Computed values

Mo1 Na1 O1 S1 (R3m), (11-20) facet, 6.1 Å film
functional: PBEsol
work function Φ: 3.10 eV

C3 Nb2 Ta2 (R3m), (11-20) facet, 4.7 Å film
functional: r²SCAN
work function Φ: 3.82 eV

ordered Ge0.5Si2.5C (R3m), (11-20) facet, 8.2 Å film
functional: PBEsol
work function Φ: 4.64 eV

InAlN2 (R-3m), (11-20) surface, 6.2 Å film
functional: r2SCAN+D4
remark: doubtful
work function Φ: 4.75 eV

ordered W0.5Mo0.5N (Imm2), (100) facet, 8.6 Å film
functional: LDA
work function Φ: 4.48 eV

In, thin film exposing the (001) face, about 9 Å thick, with Au for the outermost In
functional: LDA
work function Φ: 4.96 eV

Sc2AlN3 (I4/mmm), (001) surface, 19.5 Å film
functional: PBEsol
work function Φ: 3.11 eV

Fe1 S1 (P4/nmm), 2D sheet, 4 layers
functional: LDA
remark: doubtful
work function Φ: 4.79 eV

NaCl-type LuS, (110) facet, 9.4 Å film
functional: PBEsol
work function Φ: 3.24 eV

Pb1 Pt1, thin film exposing the (10-10) face, about 11 Å thick, with Sn for the outermost Pb
functional: PBE
work function Φ: 4.34 eV

Bi1 Pb1 (P21/m), (010) facet, 13.4 Å film
functional: PBEsol
work function Φ: 3.98 eV

Ti (P6/mmm), (0001) facet, 6.5 Å film
functional: PBEsol
work function Φ: 3.39 eV
experimental value: Ti (hcp, P63/mmc): work function 4.45 eV ((0001) face)